Q: What does PBEsol give for AlGa2P2As in P3m1, #156?
A: The lattice constant a is 3.903 Å, the lattice constant c is 9.569 Å, the density is 3.989 g/cm³ and the mean distance to the nearest neighbour is 2.373 Å.

Task: estimate the PBEsol result for δ′-dititanium nitride ((001)-plane biaxial strain: -2%).
Answer: strain normal to the (001) plane 1.151 %

Task: estimate the PET-MAD-S 1.6 (machine-learned potential) result for Bi3Ca in Pm-3m, #221.
Answer: bulk modulus 49 GPa

Task: estimate the PET-OMat-S+D3(BJ) (machine-learned potential) result for BaSrHf2O6 in P4/mmm (-1% biaxial strain in the (001) plane).
Answer: volume 14.0 Å³/atom

Q: What does r²SCAN give for SnReNi2 in Fm-3m, #225 (with the lattice vectors of Ni2MnSn)?
A: The density of states within about 0.2 eV of the Fermi level is 0.660 states/eV per atom, the mean Fermi velocity is 3.386 10⁵ m/s, the spin polarisation near the Fermi level is 3.17 % and the largest spin moment on one atom is 1.387 μB.

Task: estimate the vdW-DF-C09 result for Ni2CN in P4/mmm, #123 (remark: without LO-TO splitting).
Answer: highest zone-center phonon 266 cm-1

Task: estimate the GW (G₀W₀@PBE) result for α-caustic soda.
Answer: calculated band gap 5.62 eV

Q: What does PBEsol give for a sheet of WSeTe?
A: The lowest optical phonon at the zone centre (negative if imaginary) is 81.31 cm⁻¹.

Task: estimate the PBEsol+D3(BJ) result for PbSi5Ge4C2 in Cm.
Answer: calculated band gap 0.00 eV

Q: What does PBEsol give for GaScY2N4 in P4mm, #99?
A: The volume is 12.6 Å³/atom.

Q: What does PET-OMAD-S (machine-learned potential) give for Zn3S2Te in P3m1, #156?
A: The volume is 22.0 Å³/atom.

Q: What does HSE06@PBE give for InAl3N4 in Cm (+3% uniaxial strain along [010], other dimensions held)?
A: The calculated smallest direct gap is 3.434 eV.

Task: estimate the LDA result for TaTiCrN3 in P-3m1, #164.
Answer: density of states within about 0.4 eV of the Fermi level 0.485 states/eV per atom, spin polarisation near the Fermi level 3.21 % and largest spin moment on one atom 1.697 μB

Task: estimate the PBEsol result for NiFe in C2/m (-1.5% biaxial strain in the (001) plane).
Answer: longest distance from Fe to its first shell of neighbours 2.525 Å and strain normal to the (001) plane 1.435 %

Task: estimate the PBEsol result for gamma-CuTi.
Answer: density of states within about 0.2 eV of the Fermi level 0.602 states/eV per atom, mean Fermi velocity 3.949 10⁵ m/s and energy relative to the P-6m2 structure -243.9 meV/atom

Task: estimate the r²SCAN result for NiFe2 in P-3m1, #164.
Answer: density of states within about 0.2 eV of the Fermi level 0.916 states/eV per atom, mean Fermi velocity 3.224 10⁵ m/s, spin polarisation near the Fermi level -71.02 % and largest spin moment on one atom 2.859 μB